| Formula | Symmetry | Case | Method | Remark | Result |
|---|---|---|---|---|---|
| La4Ir3Zn | Pmm2 | +3% uniaxial deformation along [100] | r²SCAN | - | N(E) within ~0.2 eV of EF 0.643 states/eV per atom; energy relative to the unstrained structure 4.094 meV/atom; uniaxial stress (tension positive) 1.780 GPa |
| Pd5Cu | Cmmm | (001)-plane biaxial strain: -0.75% | r²SCAN | - | N(E) within ~0.2 eV of EF 1.294 states/eV per atom; energy relative to the unstrained structure 0.902 meV/atom; avg. in-plane stress (+ = tension) -1.181 GPa |
| Ti2W7 | P-3m1 | +3.6% axial strain along [1-100] at fixed cross-section | MS0 | - | N(E) within ~0.2 eV of EF 0.700 states/eV per atom |
| Ca2PtAu | Amm2 | -1.2% uniaxial deformation along [100] | r²SCAN | - | N(E) within ~0.2 eV of EF 0.330 states/eV per atom; mean Fermi velocity ⟨vF⟩ 7.112 10⁵ m/s; energy relative to the unstrained structure 0.532 meV/atom; uniaxial stress (tension positive) -0.575 GPa |
| Sc4PtNi2Al | R-3m | -1.5% biaxial strain in the (0001) plane, other dimensions held | HSE12s | - | N(E) within ~0.2 eV of EF 0.494 states/eV per atom; energy relative to the unstrained structure 6.512 meV/atom; avg. in-plane stress (+ = tension) -4.164 GPa |
| PrRhNiSnSb | P4/nmm | - | PBEsol+SOC | doubtful: the average over energy may be far from the value at the Fermi level itself, and can even change the other way | N(E) within ~0.2 eV of EF 2.175 states/eV per atom |
| Sr4PdAu3 | Pmm2 | -0.75% uniaxial deformation along [001] | r²SCAN | doubtful | N(E) within ~0.2 eV of EF 0.467 states/eV per atom |
| Sc4SeTe2 | R-3m | (11-20)-plane biaxial strain: +1% | GGA-PBEsol | - | N(E) within ~0.2 eV of EF 1.044 states/eV per atom; energy relative to the unstrained structure 1.909 meV/atom; avg. in-plane stress (+ = tension) 1.329 GPa |
| TiMnCo4 | F-43m | (001)-plane biaxial strain: +1.5% | r²SCAN | doubtful | N(E) within ~0.2 eV of EF 0.891 states/eV per atom; spin polarization ratio near the Fermi energy -55.16 %; largest on-site spin moment 3.551 Bohr magnetons |
| CuO | P4/nmm | - | DFT-LDA | - | N(E) within ~0.2 eV of EF 0.474 states/eV per atom; mean Fermi velocity ⟨vF⟩ 4.985 10⁵ m/s |
| Fe5Ga | C2/m | ferromagnetic configuration | r²SCAN+rVV10 | - | N(E) within ~0.2 eV of EF 0.483 states/eV per atom; spin polarization ratio near the Fermi energy -23.55 %; largest on-site spin moment 2.736 Bohr magnetons |
| IrSnSe4 | P2/m | fixed IrSnS4 cell | rVV10 | - | N(E) within ~0.2 eV of EF 0.362 states/eV per atom |